Computed values

At the r²SCAN level, Pd2Ni2TiZrHfAs4 (space group Pm) shows a mean Bader atomic volume of hafnium of 13.3 Å³, a mean Bader atomic volume of zirconium of 13.7 Å³, a mean Bader atomic volume of titanium of 10.7 Å³, a mean Bader atomic volume of nickel of 13.0 Å³, a mean Bader atomic volume of palladium of 17.9 Å³ and a mean Bader atomic volume of arsenic of 20.5 Å³. According to r²SCAN+rVV10, C9H13NO10 (space group P-1) has a cell volume per atom of 8.8 Å³/atom. According to r²SCAN+rVV10, C12H10CoKN10 (space group C2/c) has a mean Bader atomic volume of potassium of 21.1 Å³, a mean Bader atomic volume of cobalt of 7.7 Å³, a mean Bader atomic volume of carbon of 10.2 Å³, a mean Bader atomic volume of nitrogen of 19.3 Å³ and a mean Bader atomic volume of hydrogen of 4.3 Å³. At the r²SCAN level, CuPd2Mn (space group I4/mmm) shows a Fermi-level DOS projected onto Mn 3d orbitals (per eV per Mn atom) of 0.25, a Fermi-level DOS projected onto Pd 4d orbitals (per eV per Pd atom) of 0.15 and a Fermi-level DOS projected onto Cu 3d orbitals (per eV per Cu atom) of 0.14. At the r²SCAN level, HfTiPd4Al2 (space group P-6m2) shows a Fermi-level DOS projected onto Hf 5d orbitals (per eV per Hf atom) of 0.86, a Fermi-level DOS projected onto Ti 3d orbitals (per eV per Ti atom) of 1.67, a Fermi-level DOS projected onto Pd 4d orbitals (per eV per Pd atom) of 0.16 and a Fermi-level DOS projected onto Al 3p orbitals (per eV per Al atom) of 0.72. At the r²SCAN level, BiCu2O6P (space group Pnma) shows an electron effective mass m* of 9.60 mₑ. At the r²SCAN level, YZrZn10 (space group Pmmm) shows a mean Bader charge on yttrium atoms of 1.65 e, a mean Bader charge on zirconium atoms of 1.43 e and a mean Bader charge on zinc atoms of -0.31 e. At the r²SCAN level, Ir2La5Ge5 (space group C2/m) shows a N(EF) of 0.51 per eV per atom. According to r²SCAN+rVV10, Tl2SeHCl (space group P21/m) has a principal component of the electric field gradient at the hydrogen site of 1.75 ×10²¹ V/m², an EFG asymmetry parameter η at the H site of 0.01, an abs(CQ) for H of 0.121 MHz, a highest H NQR frequency of 0.091 MHz, a principal component of the electric field gradient at the selenium site of 36.9 ×10²¹ V/m² and an EFG asymmetry parameter η at the Se site of 0.02. According to r²SCAN, W6Ta5Hf (space group Immm) has a real part of the dielectric function at 633 nm of -2.6 and an imaginary relative permittivity (2nk) at 633 nm of 13. At the r²SCAN shifted to the HSE06 gap level, ordered GaAs0.75P0.25 (space group P-43m) shows a direct optical absorption coefficient α at λ = 589 nm of 2.8 per μm and a limiting efficiency of a 0.5-micrometre-thick solar cell based on the direct absorption spectrum of 26.6 %. At the r²SCAN level, VAsP (space group C2/m) shows a G of 118 GPa, a modulus of elasticity of 278 GPa, a Poisson's ratio of 0.18, a crystal density of 5.90 g/cc, a bulk modulus of 145 GPa and an elastic anisotropy (universal index) of 0.39. According to r²SCAN+rVV10, CrRb4S4 (space group P42/nmc) has a mean Bader atomic volume of rubidium of 29.6 Å³, a mean Bader atomic volume of chromium of 10.2 Å³ and a mean Bader atomic volume of sulfur of 38.4 Å³. At the HSE level, ammonium dithiocarbamate (NH4CH2NS2) (space group Pca21) shows a calculated minimum vertical gap between the valence and conduction bands of 3.74 eV and a calculated band gap with SOC of 3.70 eV. According to r²SCAN, YInSn2 (space group I4/mmm) has a smallest tin–tin separation d_min of 3.22 angstrom and a first-neighbor distance r(Y–In) of 3.22 angstrom. At the r²SCAN+rVV10 level, CuYBaSe3 (space group P21/m) shows a heat of formation of -1.82 eV per atom. According to HSE, InRbOSe (space group Pmc21) has a calculated Eg of 2.56 eV. At the r²SCAN level, Zn12CuMn2 (space group Pmmm) shows a cell volume per atom of 14.7 Å³/atom. According to r²SCAN+rVV10, dichloroquinacridone (C20H10Cl2N2O2) (space group P-1) has an elastic tensor component C45 of -5.9 GPa, an elastic tensor component C46 of -2.4 GPa and an elastic tensor component C56 of -0.1 GPa. According to r²SCAN, Y3AuAl3Ge2 (space group P-62m) has a reflectance (λ = 450 nm) of 55 %, a reflectance (λ = 550 nm) of 51 %, a reflectance (λ = 633 nm) of 50 % and a reflectance (λ = 650 nm) of 51 %. According to r²SCAN+rVV10, C4H11BBrF4N (space group P21/m) has a G of 8.6 GPa, a modulus of elasticity of 22.2 GPa, a Poisson's ratio of 0.28, a crystal density of 2.02 g/cc, a bulk modulus of 17.0 GPa and an elastic anisotropy (universal index) of 0.35. At the r²SCAN level, Zr4N3S (space group P63/mmc) shows a reflectance (λ = 450 nm) of 69 %, a reflectance (λ = 550 nm) of 76 %, a reflectance (λ = 633 nm) of 71 % and a reflectance (λ = 650 nm) of 72 %. According to r²SCAN, Ca3Au4Sn2 (space group C2/m) has an elastic tensor component C46 of -6.9 GPa. According to r²SCAN, Sr2Au4InSi3 (space group P-4m2) has an unscreened Drude plasma energy of 5.47 eV, a smallest principal Drude plasma energy ħω_p of 5.31 eV, an energy of the lowest plasmon mode of 13.10 eV, a LSPR quality factor −ε′/ε″ (λ = 633 nm) of 0.07, a percentage of solar radiation absorbed by an opaque slab of 38 % and a fraction of daylight transmitted by a 10-nm-thick film of 30 %.